Within r2SCAN+U, with Gd³⁺ and U = 5 eV, GdInO3 [P63cm] (U: 5, valence: 3) is found to have a r2SCAN+U energy of the highest occupied 4f state of -4.4 eV and a r2SCAN+U energy of the lowest unoccupied 4f state of 7.3 eV. LiTbO₂ (lithium terbium oxide) [Pnma] (U: 5, valence: 3) was studied in r2SCAN+U, with Tb³⁺ and U = 5 eV, where its r2SCAN+U energy of the highest occupied 4f state equals -0.1 eV and its r2SCAN+U energy of the lowest unoccupied 4f state equals 6.1 eV.